Calculated properties

the reaction CH3OH* → CH3* + OH* on Al-terminated γ-TiAl(110) by harmonic transition-state theory on rev-vdW-DF2 (remark: this method missed its lab check on barriers; the program warned about an electronic state) -> log10 of the forward rate constant in s⁻¹ (200 °C) 3.4, log10 of the forward rate constant in s⁻¹ (300 °C) 5.2, log10 of the forward rate constant in s⁻¹ (400 °C) 6.5, log10 of the backward rate constant in s⁻¹ (300 °C, per site at unit coverages) -6.0, log10 of the reaction probability per collision from the gas (300 °C) -4.9
N(CH3)3(ads) → CH3N(CH2)CH3(ads) + H(ads) on Al-terminated θ-phase CuAl2(001) by harmonic transition-state theory on RPBE//rev-vdW-DF2 -> log10 of the forward rate constant in s⁻¹ (200 °C) -2.3, log10 of the forward rate constant in s⁻¹ (300 °C) 0.3, log10 of the forward rate constant in s⁻¹ (400 °C) 2.1, log10 of the backward rate constant in s⁻¹ (300 °C, per site at unit coverages) 1.9, log10 of the reaction probability per collision from the gas (300 °C) -15.4
C–H activation step C5H6(a) → C5H5(a) + H(a) on molybdenum (321) by harmonic transition-state theory on RPBE//rev-vdW-DF2 -> log10 of the forward rate constant in s⁻¹ (200 °C) 10.3, log10 of the forward rate constant in s⁻¹ (300 °C) 10.8, log10 of the forward rate constant in s⁻¹ (400 °C) 11.2, log10 of the backward rate constant in s⁻¹ (300 °C, per site at unit coverages) 0.0, log10 of the reaction probability per collision from the gas (300 °C) 0.0
WO2Cl* dissociation to WOCl* + O* at the (110) surface of tungsten by harmonic transition-state theory on r2SCAN+rVV10//rev-vdW-DF2 (remark: the same calculation in rev-vdW-DF2 missed its lab check on barriers) -> log10 of the forward rate constant in s⁻¹ (200 °C) 11.8, log10 of the forward rate constant in s⁻¹ (300 °C) 12.0, log10 of the forward rate constant in s⁻¹ (400 °C) 12.1, log10 of the backward rate constant in s⁻¹ (300 °C, per site at unit coverages) 4.2
SiBr3I(a) → SiBr3(a) + I(a) step on the C49-TiSi2(021) slab terminated by Si (bulk cell with a < c < b) by harmonic transition-state theory on RPBE//rev-vdW-DF2 (remark: the reactant is unbound in this method, so this means little) -> log10 of the forward rate constant in s⁻¹ (200 °C) 11.7, log10 of the forward rate constant in s⁻¹ (300 °C) 11.8, log10 of the forward rate constant in s⁻¹ (400 °C) 11.9
CH2NCH* -> CH2NC* + H* on δ-Ni2Si(100) with Ni termination, in the b < a < c setting by harmonic transition-state theory on rev-vdW-DF2 (remark: this method missed its lab check on barriers) -> log10 of the forward rate constant in s⁻¹ (200 °C) 3.9, log10 of the forward rate constant in s⁻¹ (300 °C) 5.3, log10 of the forward rate constant in s⁻¹ (400 °C) 6.4, log10 of the backward rate constant in s⁻¹ (300 °C, per site at unit coverages) 5.4
reaction Ru(tmm)(CO)3* → Ru(CH2C(CH)CH2)(CO)3* + H* on Ru(0001) precovered with 3.8 NH per nm², 1.59 nm² cell, tmm: trimethylenemethane by harmonic transition-state theory on RPBE//rev-vdW-DF2 (remark: an adsorbed state may be short-lived; may be too fast, as any rise to the separated fragments isn't counted) -> log10 of the forward rate constant in s⁻¹ (200 °C) 8.8, log10 of the forward rate constant in s⁻¹ (300 °C) 9.5, log10 of the forward rate constant in s⁻¹ (400 °C) 10.0
the reaction CH3I* → CH3* + I* on Al/Sc-terminated Al3Sc(111) by harmonic transition-state theory on optB88-vdW//rev-vdW-DF2 (remark: the same calculation in rev-vdW-DF2 missed its lab check on barriers) -> log10 of the forward rate constant in s⁻¹ (200 °C) 6.4, log10 of the forward rate constant in s⁻¹ (300 °C) 7.5, log10 of the forward rate constant in s⁻¹ (400 °C) 8.3, log10 of the backward rate constant in s⁻¹ (300 °C, per site at unit coverages) -5.5, log10 of the reaction probability per collision from the gas (300 °C) -0.9
surface reaction SiCl2N(C(CH3)(NCH(CH3)2))(CH(CH3)2)(ads) → SiClN(C(CH3)(NCH(CH3)2))(CH(CH3)2)(ads) + Cl(ads) on CoSi2(110) with Co/Si termination by harmonic transition-state theory on optB88-vdW//rev-vdW-DF2 (remark: the same calculation in rev-vdW-DF2 missed its lab check on barriers; the saddle has no imaginary mode on a rigid slab) -> log10 of the forward rate constant in s⁻¹ (200 °C) 10.0, log10 of the forward rate constant in s⁻¹ (300 °C) 10.6, log10 of the forward rate constant in s⁻¹ (400 °C) 11.0, log10 of the backward rate constant in s⁻¹ (300 °C, per site at unit coverages) 7.8
dissociation of adsorbed CH3NH into adsorbed CH3 and NH on the Si-terminated Mo3Si(110) surface by harmonic transition-state theory on r2SCAN+rVV10//rev-vdW-DF2 (remark: the same calculation in rev-vdW-DF2 missed its lab check on barriers) -> log10 of the forward rate constant in s⁻¹ (200 °C) -7.7, log10 of the forward rate constant in s⁻¹ (300 °C) -4.1, log10 of the forward rate constant in s⁻¹ (400 °C) -1.6, log10 of the backward rate constant in s⁻¹ (300 °C, per site at unit coverages) -7.4
dissociation of adsorbed CH3NHCH into adsorbed CH3NHC and H on the Al/Co-terminated CoAl(110) surface by harmonic transition-state theory on RPBE//rev-vdW-DF2 (remark: the saddle is mainly another motion than the bond's breaking) -> log10 of the forward rate constant in s⁻¹ (200 °C) 11.9, log10 of the forward rate constant in s⁻¹ (300 °C) 12.2, log10 of the forward rate constant in s⁻¹ (400 °C) 12.4, log10 of the backward rate constant in s⁻¹ (300 °C, per site at unit coverages) 0.2
the reaction SiO* → O* + Si* on Si-terminated tetragonal MoSi2(112) by harmonic transition-state theory on optB88-vdW//rev-vdW-DF2 (remark: the same calculation in rev-vdW-DF2 missed its lab check on barriers; the surface itself rearranges) -> log10 of the forward rate constant in s⁻¹ (200 °C) 4.5, log10 of the forward rate constant in s⁻¹ (300 °C) 6.0, log10 of the forward rate constant in s⁻¹ (400 °C) 7.0
reaction Ir(CH2CHCCH2)(Cp)* → Ir(Cp)* + CH2CHCCH2* on Ir(111) by harmonic transition-state theory on r2SCAN+rVV10//rev-vdW-DF2 (remark: the same calculation in rev-vdW-DF2 missed its lab check on barriers) -> log10 of the forward rate constant in s⁻¹ (200 °C) 11.9, log10 of the forward rate constant in s⁻¹ (300 °C) 12.0, log10 of the forward rate constant in s⁻¹ (400 °C) 12.1, log10 of the backward rate constant in s⁻¹ (300 °C, per site at unit coverages) 8.2
Rh(CH2CHCH2)3* → Rh(CH2CHCH2)2* + CH2CHCH2* on Rh(211) by harmonic transition-state theory on rev-vdW-DF2 (remark: this method missed its lab check on barriers; it probably has a faster way to split; DFT didn't follow the whole path) -> log10 of the forward rate constant in s⁻¹ (200 °C) 10.2, log10 of the forward rate constant in s⁻¹ (300 °C) 10.5, log10 of the forward rate constant in s⁻¹ (400 °C) 10.8, log10 of the backward rate constant in s⁻¹ (300 °C, per site at unit coverages) -1.3, log10 of the reaction probability per collision from the gas (300 °C) 0.0
the reaction CH3CH* → CH2CH* + H* on Si-terminated PtSi(011) (axes b < a < c) by harmonic transition-state theory on optB88-vdW//rev-vdW-DF2 (remark: the same calculation in rev-vdW-DF2 missed its lab check on barriers) -> log10 of the forward rate constant in s⁻¹ (200 °C) 9.8, log10 of the forward rate constant in s⁻¹ (300 °C) 10.4, log10 of the forward rate constant in s⁻¹ (400 °C) 10.7, log10 of the backward rate constant in s⁻¹ (300 °C, per site at unit coverages) 3.9
the reaction CH3N* → CH3* + N* on Al/Ir-terminated IrAl(110) by harmonic transition-state theory on optB88-vdW//rev-vdW-DF2 (remark: the same calculation in rev-vdW-DF2 missed its lab check on barriers) -> log10 of the forward rate constant in s⁻¹ (200 °C) -6.3, log10 of the forward rate constant in s⁻¹ (300 °C) -2.9, log10 of the forward rate constant in s⁻¹ (400 °C) -0.4, log10 of the backward rate constant in s⁻¹ (300 °C, per site at unit coverages) 0.1
reaction Al(CH3CH(CH2)CH3)2(CH3)* → Al(CH3CH(CH2)CH3)(CH3)* + CH3CH(CH2)CH3* on Al-terminated Al3Ta(110) by harmonic transition-state theory on r2SCAN+rVV10//rev-vdW-DF2 (remark: the same calculation in rev-vdW-DF2 missed its lab check on barriers; a bond is so stretched that an adsorbate may be little more than its pieces; the saddle has no imaginary mode on a rigid slab; the path may not begin at the reactant's pose) -> log10 of the forward rate constant in s⁻¹ (200 °C) 8.8, log10 of the forward rate constant in s⁻¹ (300 °C) 9.4, log10 of the forward rate constant in s⁻¹ (400 °C) 9.8
SiH2N(C(CH3)(NCH3))(CH3)* → Me-amd* + SiH2* on the Ni(111) surface, Me-amd: N,N'-dimethylacetamidinate by harmonic transition-state theory on rev-vdW-DF2 (remark: this method missed its lab check on barriers) -> log10 of the forward rate constant in s⁻¹ (200 °C) 10.0, log10 of the forward rate constant in s⁻¹ (300 °C) 10.6, log10 of the forward rate constant in s⁻¹ (400 °C) 11.0, log10 of the backward rate constant in s⁻¹ (300 °C, per site at unit coverages) 9.7
dissociation of adsorbed CH3CH into adsorbed CH2CH and H on the N/Ti-terminated TiN(100) surface by harmonic transition-state theory on RPBE//rev-vdW-DF2 -> log10 of the forward rate constant in s⁻¹ (200 °C) 2.2, log10 of the forward rate constant in s⁻¹ (300 °C) 4.1, log10 of the forward rate constant in s⁻¹ (400 °C) 5.5, log10 of the backward rate constant in s⁻¹ (300 °C, per site at unit coverages) 2.8
the reaction Hf(NH2)Cl4* + H* → Hf(NH2)Cl3* + HCl* on Hf/N-terminated HfN(100) by harmonic transition-state theory on optB88-vdW//rev-vdW-DF2 (remark: the same calculation in rev-vdW-DF2 missed its lab check on barriers; the program warned about an electronic state; close to its periodic image, so may depend on the cell's size; freeing the products takes more than this barrier; only an estimate, as no saddle converged; a reactant or product has no intact minimum) -> log10 of the forward rate constant in s⁻¹ (200 °C, per site at unit coverages) -9.9, log10 of the forward rate constant in s⁻¹ (300 °C, per site at unit coverages) -5.9, log10 of the forward rate constant in s⁻¹ (400 °C, per site at unit coverages) -3.1
dissociation of adsorbed CH3CHCH2N(CH3)CH3 into adsorbed CH3CHCHN(CH3)CH3 and H on the Ni/Si-terminated NiSi(111) surface by harmonic transition-state theory on optB88-vdW//rev-vdW-DF2 (remark: the same calculation in rev-vdW-DF2 missed its lab check on barriers; the barrier may be too low, as DFT didn't follow the whole path) -> log10 of the forward rate constant in s⁻¹ (200 °C) 2.5, log10 of the forward rate constant in s⁻¹ (300 °C) 4.6, log10 of the forward rate constant in s⁻¹ (400 °C) 6.1, log10 of the backward rate constant in s⁻¹ (300 °C, per site at unit coverages) 3.3
dissociation of adsorbed Ru(C2H5)Cl(CO)3 into adsorbed RuCl(CO)3 and C2H5 on the Al-terminated RuAl(100) surface by harmonic transition-state theory on RPBE//rev-vdW-DF2 -> log10 of the forward rate constant in s⁻¹ (200 °C) 7.6, log10 of the forward rate constant in s⁻¹ (300 °C) 8.7, log10 of the forward rate constant in s⁻¹ (400 °C) 9.5, log10 of the backward rate constant in s⁻¹ (300 °C, per site at unit coverages) 1.9
the reaction HCOO* → CO2* + H* on Co(0001) by harmonic transition-state theory on r2SCAN+rVV10//rev-vdW-DF2 (remark: the same calculation in rev-vdW-DF2 missed its lab check on barriers) -> log10 of the forward rate constant in s⁻¹ (200 °C) 4.9, log10 of the forward rate constant in s⁻¹ (300 °C) 6.3, log10 of the forward rate constant in s⁻¹ (400 °C) 7.3, log10 of the backward rate constant in s⁻¹ (300 °C, per site at unit coverages) 5.9
dissociation of adsorbed CHCHCHCCH into adsorbed CHCHCH and CHC on the Si-terminated TaSi2(10-12) surface by harmonic transition-state theory on RPBE//rev-vdW-DF2 -> log10 of the forward rate constant in s⁻¹ (200 °C) -0.4, log10 of the forward rate constant in s⁻¹ (300 °C) 2.0, log10 of the forward rate constant in s⁻¹ (400 °C) 3.7, log10 of the backward rate constant in s⁻¹ (300 °C, per site at unit coverages) -3.8